Computed values

Compound	Space group	Case	Functional	Remark	Result
tetragonal barium titanate	-	As at the Ba position (AsBa)	r²SCAN	the perfect host is probably unstable at 0 K	Bader charge of the As atom (defect charge +3) 2.49 e; Bader charge of the As atom (defect charge +2) 2.11 e; Bader charge of the As atom (defect charge +1) 1.79 e
β-silicon nitride	No. 176	As at the N position (AsN), on the 6h site with 3 Si neighbours at a mean 1.74 Å	r²SCAN	this charge state isn't settled	Bader charge of the As atom (defect charge -4) -1.37 e
cubic zinc sulfide	-	As at the S position (AsS)	r²SCAN	-	Bader charge of the As atom (defect charge -1) -0.86 e
rhombohedral bismuth telluride	-	As interstitial defect (As_i)	r²SCAN+rVV10	-	Bader charge of the As atom (defect charge +3) 0.27 e; Bader charge of the As atom (defect charge -1) -0.32 e
diamond-cubic Ge	Fd-3m	As on Ge's site	r²SCAN	-	Bader charge of the As atom (defect charge +1) -0.43 e
zinc-blende cadmium sulfide	No. 216	As interstitial defect (As_i)	r²SCAN	-	Bader charge of the As atom (defect charge +2) 0.53 e; Bader charge of the As atom (defect charge +1) 0.27 e; Bader charge of the As atom (defect charge 0) -0.11 e
zinc selenide	-	As at the Zn position (AsZn)	r²SCAN	-	Bader charge of the As atom (defect charge +2) 0.65 e; Bader charge of the As atom (defect charge +1) 0.65 e; Bader charge of the As atom (defect charge 0) 0.42 e; Bader charge of the As atom (defect charge -1) 0.17 e